DFT results

At the DFT-r2SCAN level, TlCdB5O10 [P21/c] shows a magnetization M of 0.0 Bohr magnetons per atom.

At the DFT-r2SCAN level, CaThN2 [R-3m] shows a magnetization M of 0.0 Bohr magnetons per atom.

At the DFT-r2SCAN level, SrLa8Zr7N16 [P-1] shows a B0 of 175 GPa.

At the DFT-r2SCAN level, MoGaAl [I41/amd] shows an atomic volume of 15 A^3/atom.

According to DFT-r2SCAN, CsSc4Fe2Te2 [P4/mmm] has an atomic volume of 27 A^3/atom.

At the DFT-r2SCAN level, an AgBi2CuCl8(120) slab [P2/c] shows an E_surf of 0.1 J/m2.

At the DFT-r2SCAN level, Ni2RhO4 [Imma] shows a B0 of 200 GPa.

At the DFT-HSE06 level, pyrite-type zinc diselenide [Pa-3] shows a calculated smallest valence-to-conduction band separation at the same k-point of 1.93 eV.

According to r2SCAN+rVV10, CuNiVO4 [Imma] has a G of 50 GPa and a Young's modulus E of 138 GPa.

According to r2SCAN+rVV10, magnesium tetrafluoroborate (Mg(BF4)2) [P-3m1] has a B0 of 35 GPa.

According to DFT-r2SCAN, a Li3NbSe4(110) slab [Pna21] has an E_surf of 0.2 J/m2.

At the r2SCAN+rVV10 level, InGaI3 [R-3] shows a formation energy of -0.5 eV atom⁻¹.

At the DFT-r2SCAN level, Zr6Pd7Sn10 [C222] shows a magnetization M of 0.0 Bohr magnetons per atom.

According to DFT-r2SCAN, NaHf2TaAl10Si [P4/nmm] has an atomic volume of 17 A^3/atom.

At the r2SCAN+rVV10 level, Sr7Mg4Cd13As16 [P3m1] (without spin polarization) shows a formation energy of -0.8 eV atom⁻¹.

According to DFT-r2SCAN, La6RhBi3Se2 [C2/m] has a B0 of 56 GPa.

According to DFT-r2SCAN, LiTiZn2 [Fm-3m] has a mass per unit volume of 5.29 g/cm³, an energy above the convex hull of competing phases of 117 meV atom⁻¹, a cohesive energy of 2.42 eV atom⁻¹ and an electronic DOS g(EF) of 0.43 per eV per atom.

At the DFT-r2SCAN level, the (112) surface of ScNiGa5 [P4/mmm] (no spin) shows an E_surf of 1.0 J/m2.

According to DFT-r2SCAN, Zr6Si11 [Amm2] has a magnetization M of 0.0 Bohr magnetons per atom.

At the DFT-r2SCAN level, ScHf6TiN10 [C2/m] shows an atomic volume of 12 A^3/atom.

At the DFT-r2SCAN level, Zr2RhB5 [R-3m] shows a G of 169 GPa and a Young's modulus E of 411 GPa.

At the DFT-r2SCAN level, a HoSnGe(111) slab [Cmcm] shows a vacuum work function of 3.9 eV.

According to r2SCAN+rVV10, HgCdS2 [I-42d] has a mass per unit volume of 6.19 g/cm³, an energy above the convex hull of competing phases of 26 meV atom⁻¹ and a cohesive energy of 2.54 eV atom⁻¹.

At the DFT-r2SCAN level, V2GeP3 [Cm] shows a magnetization M of 0.0 Bohr magnetons per atom.